Simulation summary

Bi6AuPd3Sb2 (R-3, rhombohedral) was studied in r²SCAN, where its cell length a equals 9.445 angstrom, its c-axis length equals 12.01 angstrom, its calculated density equals 10.81 g/cm3, its mean NN distance equals 2.782 angstrom and its minimum atomic pair distance r_min equals 2.775 angstrom.

Within r2SCAN+rVV10, Sr_Zr in CdI2-type ZrTe2 (1 in every 9 substituted) is found to have a cell length a of 4.062 angstrom, a c-axis length of 6.652 angstrom, an average distance from the dopant site to its 6 nearest neighbors of 3.148 angstrom and a change in average atomic volume of 2.779 %.

Sc_Hf in PdHfSi (Pnma, orthorhombic) (1 in every 8 substituted) was studied in r²SCAN, where its cell length a equals 6.574 angstrom, its length of lattice vector b equals 3.875 angstrom, its c-axis length equals 7.571 angstrom, its average distance from the dopant site to its 15 nearest neighbors equals 3.046 angstrom and its change in average atomic volume equals 0.311 %.

Within r²SCAN, Au8Ga3Sn2 (C2/m) is found to have a cell length a of 13.85 angstrom, a length of lattice vector b of 7.839 angstrom and a c-axis length of 5.050 angstrom.

Al10CuCoW4 (P4/mmm, tetragonal) was studied in GGA-PBEsol, where its cell length a equals 3.742 angstrom and its c-axis length equals 16.38 angstrom.

Within r²SCAN, P_S (next to 3 Cd and 1 Mn) in MnCd4S5 (I-4, tetragonal) (1 in every 15 substituted) is found to have a cell length a of 9.179 angstrom, a c-axis length of 5.818 angstrom, an average distance from the dopant site to its 4 nearest neighbors of 2.474 angstrom and a change in average atomic volume of -0.414 %.

Within HSE, Cd_Zn in ZnTe (3.7% Cd-doped) is found to have a cell length a of 6.162 angstrom, an average distance from the dopant site to its 4 nearest neighbors of 2.794 angstrom and a change in average atomic volume of 0.819 %.

Within r²SCAN, Bi_Ti in A15 IrTi3 (1 in every 24 substituted) is found to have a cell length a of 5.026 angstrom, an average distance from the dopant site to its 14 nearest neighbors of 2.993 angstrom and a change in average atomic volume of 1.571 %.